First-principles data

r2SCAN meta-GGA predicts that an In atom (bonded to 5 O; 3.06 Å from the defect) at interstitial H (charge +1; as a hydroxyl; nearest metals In at 2.6 Å, Zn at 2.7 Å, In at 2.8 Å, Ga at 3.0 Å and In at 3.1 Å) in amorphous InGaZnO4 of low density (5.53 g/cm³) (remark: such values missed their lab check, which had only other elements; a learned potential made the glass) has a ¹¹⁵In quadrupolar coupling constant C_Q of -227 MHz and an EFG asymmetry parameter η of 0.62.